DFT results

crystal & symmetry & theory & remark & electron effective mass [m_e] \\
\hline
RbHI$_{2}$ & #15 & rVV10 & - & 0.33 \\
RbNa$_{2}$CuSe$_{2}$ & #107 & r²SCAN & - & 0.33 \\
CsInC$_{2}$S$_{6}$ & #148 & PBEsol & doubtful & 0.69 \\
Ca$_{6}$Sn$_{2}$O & #225 & vdW-DF-cx & doubtful: the gap is so narrow that the bands may be inverted & 0.09 \\
CaBi$_{2}$TiO$_{6}$ & #146 & PBEsol+U & - & 0.87 \\
Al$_{2}$CS & #122 & r²SCAN & - & 0.32 \\
CsAlSe$_{3}$ & #9 & BEEF-vdW & - & 1.29 \\
CaHfN2 & P4/nmm & PBEsol & doubtful & 0.32 \\
CsSnO$_{6}$I & #149 & r²SCAN & - & 0.57 \\
Ba4MgTe5 & R-3m & PBEsol & - & 0.36 \\
Ga3B2NP4 & R3m & HSE03 & doubtful: the gap is so narrow that the bands may be inverted & 0.21 \\
ordered Ba$_{0.5}$Sr$_{0.5}$MgSe$_{0.5}$S$_{1.5}$ & #25 & PBEsol & - & 0.47 \\
LaAg4In & F-43m & r²SCAN & doubtful: the gap is so narrow that the bands may be inverted & 0.95 \\
Cd$_{4}$MgBeS$_{2}$Se$_{4}$ & #8 & r²SCAN & - & 0.16 \\
ordered Cs$_{1.5}$Rb$_{0.5}$AuSb & #6 & PBEsol+D3(BJ) & doubtful: it relaxed to a cell whose proportions differ from the given one's by over 8% & 0.32 \\
FrLiHgS$_{2}$ & #119 & PBEsol & - & 0.16 \\
ordered ZnIn$_{0.5}$Ga$_{1.5}$O$_{4}$ & #166 & TASK & - & 0.28 \\
TiSiN2O & Cc & mBJ & doubtful & 5.26 \\
HfSe2Br2 & P-1 & r²SCAN+D3(BJ) & doubtful & 1.41 \\
Tl$_{3}$VSe$_{3}$S & #160 & vdW-DF2 & doubtful & 1.76 \\
Cs2AgI & P4/mmm & LDA & - & 0.31 \\
TlCdInI$_{6}$ & #149 & r²SCAN & - & 0.73 \\
TiN$_{2}$O$_{6}$F$_{2}$ & #147 & rVV10 & doubtful & 4.16 \\
RbK2Ag3Sb2 & R-3m & r²SCAN & - & 0.28 \\